{"compound": "MgAl2GeN4", "space_group": "I-42m", "system": "temperature: 500", "method": "DFT (r2SCAN)", "lattice thermal conductivity along the most conductive direction at 500 K (BTE, r2SCAN) [W m⁻¹ K⁻¹]": 49.40, "isotropic average of the lattice thermal conductivity tensor at 500 K without isotopic disorder (phonon Boltzmann equation, r2SCAN meta-GGA) [W m⁻¹ K⁻¹]": 52.11, "τ_4ph⁻¹/τ_tot⁻¹ for heat-carrying modes (r2SCAN-BTE, T = 500 K) [%]": 3.2, "thermal-conductivity-weighted median phonon mean free path at 500 K from r2SCAN BTE calculations [nm]": 85.8, "κL along a at 500 K (BTE, r2SCAN) [W m⁻¹ K⁻¹]": 49.40, "lattice thermal conductivity along the b axis at 500 K (BTE, r2SCAN) [W m⁻¹ K⁻¹]": 49.40}